Task: estimate the DD-PBE0 on r2SCAN+rVV10 geometries result for MgO (rock salt) (coherently strained (001) film, biaxial ε_∥ = +2%, I4/mmm symmetry) (remark: not checked against measurements).
Answer: calculated energy band gap 7.72 eV

Q: What does PBE0-D3(BJ)//ωB97X-D3(BJ) give for the gas-phase bond fission of GeCl3I yielding GeCl3 + I (remark: not checked against measurements)?
A: The BDE at 0 K is 2.51 eV.

Task: estimate the B3LYP-D4/C-PCM result for the first transition state in the aqueous cleavage of the Si-N bond of Si(OH)2F-NHSiH3 (a cluster model of silicon nitride) by HF (3 further explicit waters, etchant at 1 mol/L, associative path; at this point: Si-F forms and 2 H transfers).
Answer: Si-N bond distance (bond to the leaving group) 1.721 Å, magnitude of the imaginary frequency ν‡ 153 cm-1, forming Si–F bond distance 2.348 Å and angle between the forming bond and the leaving-group bond 80 degrees

Task: estimate the HSE06 on r2SCAN geometries result for an O atom (bonded to 3 Ga at 1.83 to 2.02 Å) in amorphous oxide of In and Ga in the atomic ratio 1:2 (no defects, quench #1) (remark: such values missed their lab check; a learned potential made the glass).
Answer: oxygen-17 quadrupolar coupling C_Q 5.34 MHz